Simulation summary

rev-vdW-DF2//r2SCAN+rVV10 gives the reaction SiH2Br2(g) → SiH2Br* + Br* (dissociative adsorption; SiH2Br goes to the Ge rest atom and Br to the Ge adatom) at an adatom and the nearest rest atom (bare Ge and bare Ge) on clean Ge(111)-2x2, adatom model (1.66 nm² cell) (remark: not checked against measurements) an adsorption energy of the reactant before it reacts (negative values mean binding) of -0.42 eV and a reaction energy ΔE, separated reactants → product of -1.05 eV.